rev-vdW-DF2 gives the reaction MoCl* → Mo* + Cl* on Si-terminated hexagonal MoSi2(10-11) (remark: this method missed its lab check) an activation barrier from the adsorbed reactant of 1.31 eV. rev-vdW-DF2 gives the surface reaction CH2C(CH2)CO_ads → CH2CCH2_ads + CO_ads over Ru(10-11) (remark: this method missed its lab check) an activation barrier from the adsorbed reactant of 0.54 eV. rev-vdW-DF2 predicts that the reaction Mo(acac)* → Mo* + acac* on Mo(110) (acac: acetylacetonate) (remark: this method missed its lab check; the barrier may be far too high, as the path may not begin at the reactant's lowest pose) has an activation barrier from the adsorbed reactant of 0.56 eV. rev-vdW-DF2 predicts that the reaction CCHC* → CHC* + C* on Rh(111) precovered with 4.0 CO per nm² (periodic surface cell of 1.01 square nanometres) (remark: this method missed its lab check on clean surfaces' barriers) has an activation barrier from the adsorbed reactant of 1.22 eV, a reverse activation barrier from the separately adsorbed products of 1.07 eV and an energy of the transition state less that on the clean surface, both relative to the gas of 0.17 eV. r2SCAN+rVV10//rev-vdW-DF2 predicts that CCCCC* → CCC* + C2* on Si-terminated C54-TiSi2(111) (remark: the same calculation in rev-vdW-DF2 missed its lab check; the surface itself rearranges; a much lower path may exist) has an activation barrier from the adsorbed reactant of 1.38 eV. rev-vdW-DF2 predicts that the surface reaction CHC(C)NH2_ads → CC(C)NH2_ads + H_ads on single-crystal Co(0001) (remark: this method missed its lab check) has an activation barrier from the adsorbed reactant of 0.64 eV. r2SCAN+rVV10//rev-vdW-DF2 gives bond cleavage in Mo(NH)Br4* yielding Mo(NH)Br3* and Br* on the Mo/N-terminated (001) facet of β-phase Mo2N (remark: the same calculation in rev-vdW-DF2 missed its lab check) an activation barrier from the adsorbed reactant of 0.30 eV. RPBE//rev-vdW-DF2 predicts that the reaction CH3C(C)O* → CH3CO* + C* on Ir(111) has an activation barrier from the adsorbed reactant of 0.95 eV. RPBE//rev-vdW-DF2 predicts that Ta(NH)F2* decomposition to TaF2* and NH* over the N-terminated (10-11) facet of epsilon-TaN (remark: the saddle has no imaginary mode on a rigid slab) has an activation barrier from the adsorbed reactant of 0.76 eV. RPBE//rev-vdW-DF2 gives dissociation of adsorbed CH3CHC into CH2CHC* and H* on Al-terminated Al3Ti(110) an activation barrier from the adsorbed reactant of 1.35 eV. rev-vdW-DF2 predicts that the reaction O2* → 2 O* on Co/Si-terminated CoSi(100) (remark: this method missed its lab check; it probably has a faster way to split) has an activation barrier from the adsorbed reactant of 0.12 eV and an energy of the transition state relative to the gas-phase reactant of -2.21 eV. optB88-vdW//rev-vdW-DF2 gives the surface reaction CH3C(CH3)(O)N_ads → CH3C(CH3)N_ads + O_ads on single-crystal Cu(111) (remark: the same calculation in rev-vdW-DF2 missed its lab check) an activation barrier from the adsorbed reactant of 0.17 eV. optB88-vdW//rev-vdW-DF2 gives dissociation of adsorbed SiHI3 into SiHI2* and I* on Si-terminated Mo3Si(110) (remark: the same calculation in rev-vdW-DF2 missed its lab check; it probably has a faster way to split) an activation barrier from the adsorbed reactant of 0.31 eV and an energy of the transition state relative to the gas-phase reactant of -1.99 eV. rev-vdW-DF2 predicts that dissociation of adsorbed SiClI into SiI* and Cl* on Si-terminated CoSi2(111) (remark: this method missed its lab check) has an activation barrier from the adsorbed reactant of 0.66 eV. rev-vdW-DF2 gives cyclo[CH2CH2CH2CH2CH2]* → cyclo[CH2CH2CH2CH2CH]* + H* on Al/Co-terminated CoAl(110) (remark: this method missed its lab check) an activation barrier from the adsorbed reactant of 0.64 eV and an energy of the transition state relative to the gas-phase reactant of 0.11 eV. RPBE//rev-vdW-DF2 gives the reaction Al(CH2CHCH2)(N(CH3)2)* → Al(N(CH3)2)* + CH2CHCH2* on Al/Ni-terminated NiAl(110) an activation barrier from the adsorbed reactant of 0.87 eV.